First-principles data

Crystal & Case & Theory & Remark & Longitudinal wave velocity along the c axis at constant electric displacement [km s⁻¹] \\
\hline
Li/Ti co-substituted wurtzite AlN with cation-site fractions of 8.33% Li and 16.7% Ti & fully relaxed, single Al36Ti8Li4N48 SQS & r2SCAN meta-GGA & - & 9.46 \\
wurtzite AlN with carbon and oxygen impurities occupying 2.08% and 2.08% of the anion sublattice, respectively & Al48CN46O periodic cell, no epitaxial constraint, relaxed lattice & r2SCAN meta-GGA & - & 10.82 \\
Mg/Si co-substituted wurtzite AlN with cation-site fractions of 16.7% Mg and 16.7% Si & (0001) film, in-plane biaxial strain +3%, a single quasi-random Al32Mg8Si8N48 configuration & DFT (PBEsol) & not checked against measurements & 9.68 \\
Mg/Zr co-substituted wurtzite GaN with cation-site fractions of 8.33% Mg and 8.33% Zr & (0001) film, in-plane biaxial strain +2%, a single quasi-random Ga40Mg4Zr4N48 configuration & DFT (PBEsol) & not checked against measurements & 7.17 \\
wurtzite Al0.67Sc0.33N co-doped with Ti on 8.33% of cation sites and C on 8.33% of anion sites & fully relaxed, single Al28Sc16Ti4C4N44 SQS & DFT (PBEsol) & - & 8.06 \\
wurtzite GaN with Li on 2.08% of the cation sites and Si on 4.17% of the cation sites & stress-free, one quasi-random Ga45Si2LiN48 cell & HSE06 hybrid DFT & not checked against measurements & 8.20 \\
wurtzite GaN with Zn on 2.08% of the cation sites and O on 2.08% of the anion sites & stress-free, one quasi-random Ga47ZnN47O cell & DFT (PBEsol) & not checked against measurements & 7.92 \\
wz-Al0.75Sc0.25N with Hf and compensating vacancies on 6.25% and 2.08% of the cation lattice sites, respectively & (0001) film, in-plane biaxial strain +2%, a single quasi-random Al32Sc12Hf3N48 configuration & DFT (PBEsol) & not checked against measurements & 7.55 \\
Mg/Ge co-substituted wurtzite GaN with cation-site fractions of 25% Mg and 25% Ge & fully relaxed, single Ga24Mg12Ge12N48 SQS & DFT (PBEsol) & not checked against measurements & 7.81 \\
Lu-doped wurtzite AlN with Lu on 8.33% of cation sites & (0001) film, in-plane biaxial strain +1%, a single quasi-random Al44Lu4N48 configuration & DFT (PBEsol) & not checked against measurements & 8.92 \\
Sc-doped wurtzite GaN with Sc on 50% of cation sites & (0001) film, in-plane biaxial strain +2%, a single quasi-random Ga24Sc24N48 configuration & r2SCAN meta-GGA & not checked against measurements & 6.57 \\
In-doped wurtzite AlN with In on 8.33% of cation sites & (0001) film, in-plane biaxial strain +3%, a single quasi-random Al44In4N48 configuration & DFT-LDA & not checked against measurements & 9.46 \\
Lu-doped wurtzite Al0.75Sc0.25N with Lu on 12.5% of cation sites & fully relaxed, single Al30Sc12Lu6N48 SQS & DFT (PBEsol) & - & 7.29 \\
wurtzite Al0.67Sc0.33N with Zn on 8.33% of the cation sites and Si on 8.33% of the cation sites & stress-free, one quasi-random Al24Sc16Si4Zn4N48 cell & DFT (PBEsol) & - & 8.12 \\
wurtzite AlN with La on 25% of the cation sites, with the dopants filling whole columns along c & stress-free, Al36La12N48 cell & DFT-LDA & - & 8.25 \\
Li/Ti co-substituted wurtzite AlN with cation-site fractions of 4.17% Li and 8.33% Ti & fully relaxed, single Al42Ti4Li2N48 SQS & DFT-LDA & - & 10.10 \\